Pd3PtCu3 in R-3 by r2SCAN => L* (CIELAB colour) 84, CIELAB a* (+ red, − green) 1, CIE 1976 b* coordinate 5, C* (CIELAB color) 5
GeAsTe3 in P21/m by r²SCAN+rVV10 => L* (CIELAB colour) 81, CIELAB a* (+ red, − green) -1, CIE 1976 b* coordinate -4, C* (CIELAB color) 4
Sc2HfGaC in P4/mmm by r2SCAN => L* (CIELAB colour) 76, CIELAB a* (+ red, − green) 1, CIE 1976 b* coordinate -4, C* (CIELAB color) 4
TiMnB in P-62m by r2SCAN => L* (CIELAB colour) 76, CIELAB a* (+ red, − green) 6, CIE 1976 b* coordinate 0.00, C* (CIELAB color) 6
ZnGa in P4/mmm by r2SCAN => L* (CIELAB colour) 95, CIELAB a* (+ red, − green) 0.00, CIE 1976 b* coordinate -1, C* (CIELAB color) 1
Sc8AsP3Te3 in R-3m by r2SCAN => L* (CIELAB colour) 63, CIELAB a* (+ red, − green) 1, CIE 1976 b* coordinate -5, C* (CIELAB color) 5
YMg3Pt2 in C2/m by r2SCAN => L* (CIELAB colour) 83, CIELAB a* (+ red, − green) -3, CIE 1976 b* coordinate 10, C* (CIELAB color) 10
ScNb3In2C2 in P3m1 by r2SCAN => L* (CIELAB colour) 77, CIELAB a* (+ red, − green) 0.00, CIE 1976 b* coordinate 2, C* (CIELAB color) 2
BaPd3Sn in Imma by r2SCAN => L* (CIELAB colour) 77, CIELAB a* (+ red, − green) -1, CIE 1976 b* coordinate -4, C* (CIELAB color) 4
NiAuS2 in P63/mmc by r2SCAN => L* (CIELAB colour) 70, CIELAB a* (+ red, − green) -8, CIE 1976 b* coordinate 3, C* (CIELAB color) 9
Mn2Co2Ir2AlSi in P-4m2 by r2SCAN => L* (CIELAB colour) 73, CIELAB a* (+ red, − green) 1, CIE 1976 b* coordinate -4, C* (CIELAB color) 4
HfTaMoIr in F-43m by r2SCAN => L* (CIELAB colour) 78, CIELAB a* (+ red, − green) 4, CIE 1976 b* coordinate -6, C* (CIELAB color) 7
LaY2Cu6 in P6/mmm by r2SCAN => L* (CIELAB colour) 84, CIELAB a* (+ red, − green) 9, CIE 1976 b* coordinate 21, C* (CIELAB color) 22
Ir3Te4Se2 in C2/m by r2SCAN => L* (CIELAB colour) 74, CIELAB a* (+ red, − green) -2, CIE 1976 b* coordinate -3, C* (CIELAB color) 3
Ca2Au4Al3Ge in P-4m2 by r2SCAN => L* (CIELAB colour) 87, CIELAB a* (+ red, − green) -1, CIE 1976 b* coordinate 9, C* (CIELAB color) 9
YSc2Al3 in P4/mmm by r2SCAN => L* (CIELAB colour) 82, CIELAB a* (+ red, − green) -2, CIE 1976 b* coordinate 5, C* (CIELAB color) 5